Te2As2S, freestanding sheet by TM => electron affinity 4.99 eV
MgCdSTe (space group R3m, #160), (11-20) surface plane, 10.8 Å thin film by AM05 => electron affinity 3.54 eV
Fr2TlAlF6 (space group Fm-3m, #225), (110) surface plane, 9.6 Å thin film by r²SCAN+D3(BJ) => electron affinity 2.04 eV
BiGaSnTe (space group R3m, #160), freestanding sheet, layer count 2 by r²SCAN (remark: doubtful) => electron affinity 3.85 eV